compound, space group, theory, total (electronic + ionic) dielectric constant
CsNaGeF6, "P312, No. 149", DFT-PBEsol, 5.3